Computed values

At the ωB97X-D3(BJ) level, gaseous Hf(allyl)(NMe2)3 (name: (allyl)tris(dimethylamido)hafnium) shows a shortest Hf-C distance (center to ligand) of 2.324 Å, a longest Hf-C distance (center to ligand) of 2.697 Å, a shortest Hf-N distance (center to ligand) of 2.030 Å, a longest Hf-N distance (center to ligand) of 2.058 Å, a smallest N-Hf-N angle of 102 degrees and a largest N-Hf-N angle of 110 degrees.